formula & symmetry & case & functional & result \\
\hline
germanium oxide (GeO$_2$) & Ama2, #40 & selenium substituting for oxygen (site 2 of 3), on 1 of 24 sublattice sites & r2SCAN meta-GGA & ΔE$_{sub}$ 2.6 eV \\
Ag$_7$Au$_3$In$_2$ & P3m1, #156 & neutral silver vacancy (site 5 of 7), 48 atoms/cell & r2SCAN meta-GGA & mean radial displacement of the defect's first coordination shell (positive outward) -0.034 Å; displacement d$_{max}$ of the most displaced host atom 0.077 Å \\
Cd$_3$S$_2$Se$_2$Zn & Cmm2, #35 & neutral cadmium-on-zinc antisite defect, relative to the pure elements, supercell of 32 atoms & r2SCAN meta-GGA & formation energy 0.2 eV \\
Ba2LaNbO6 & C2/m & Ga substituting for Nb, 1 in 4 & SOGGA & net magnetic moment of the simulation cell (spin only) 2.001 μ_B; maximum local spin moment 0.225 μ_B \\